formula; space group; method; magnetic moment per atom [μB per atom]
ordered Mg₀.₅Hg₀.₅O; R3̄m; r²SCAN+rVV10; 0.00
rocksalt cobalt(II) oxide; -; r²SCAN+U; 0.00
Hf4Zn2C3; R-3m; PBEsol; 0.00
HfAsTe; Immm; r²SCAN+rVV10; 0.00
thallium copper scandium chloride Tl₂CuScCl₆; R3; r²SCAN+rVV10; 0.00
sodium tin nitride NaSnN; P6₃mc; HSE06+D3; 0.00
lithium bismuth cadmium chloride LiBiCdCl₆; P312; r²SCAN+rVV10; 0.00
cobalt iridium phosphide CoIrP; P4/nmm; r2SCAN; 0.00
Cu5Zn3S6; Cm; r2SCAN; 0.00
barium rhodium boride BaRh₂B₂; I4/mmm; r²SCAN+rVV10; 0.00
barium platinum zinc iodide Ba₂Pt₂ZnI₂; I4/mmm; r²SCAN+rVV10; 0.00
RhTeCl; Pmmn; vdW-DF-cx; 0.00